Au3Ge (space group I4/mmm, No. 139) / rMS-RPBEl / near-Fermi-level density of states (DOS, window half-width ≈ 0.2 eV): 0.261 states/eV per atom / Fermi velocity averaged over the Fermi surface: 8.766 10⁵ m/s / total energy with respect to the Pmmn structure: 9.26 meV atom⁻¹